Simulation summary

CoNiSi4 (space group P4/mmm, No. 123), +2% isotropic strain within the (001) plane by MACE-MPA-0 (machine-learned potential) => ΔE vs. the undeformed cell 6.089 meV atom⁻¹, ⟨σ_∥⟩ (tension positive) 3.692 GPa
InGaO3 (space group R3c, No. 161), -1.6% isotropic strain within the (11-20) plane by PBEsol => ΔE vs. the undeformed cell 5.390 meV atom⁻¹, ⟨σ_∥⟩ (tension positive) -4.753 GPa